| crystal | symmetry | method | result |
|---|---|---|---|
| Ag5PTe2S4 | Amm2 | DFT-r2SCAN | spectral reflectance R(λ) at 450 nm 30 %; spectral reflectance R(λ) at 550 nm 31 %; spectral reflectance R(λ) at 633 nm 35 %; spectral reflectance R(λ) at 650 nm 35 % |
| CuCrZrS4 | Imma | DFT-r2SCAN | average atomic basin volume of copper from Bader analysis 13.9 Å^3; average atomic basin volume of chromium from Bader analysis 9.9 Å^3; average atomic basin volume of zirconium from Bader analysis 12.2 Å^3; average atomic basin volume of sulfur from Bader analysis 24.0 Å^3 |
| RbKNbBr6 | P-31c | r²SCAN+rVV10 shifted to the HSE06 gap | calculated E_onset − Eg 0.12 eV; energy at which direct absorption first reaches 10 per micrometre 3.42 eV; 589 nm absorption coefficient due to k-conserving transitions 0.00 per μm; ideal solar conversion efficiency of a 0.5 micron thick PV cell without phonon-assisted absorption 10.3 % |
| Ba-Mg-Zn compound BaMg₂Zn | No. 63 | DFT-r2SCAN | spectral reflectance R(λ) at 450 nm 64 %; spectral reflectance R(λ) at 550 nm 62 %; spectral reflectance R(λ) at 633 nm 63 %; spectral reflectance R(λ) at 650 nm 63 % |